First-principles data

We ran r²SCAN+rVV10 on monoclinic TiC2N6H12F6 in C2/m, #12 and found that its mean Bader basin volume (Ti) is 6.4 Å³, its mean Bader basin volume (C) is 4.2 Å³, its mean Bader basin volume (N) is 16.2 Å³, its mean Bader basin volume (H) is 2.6 Å³ and its mean Bader basin volume (F) is 15.3 Å³.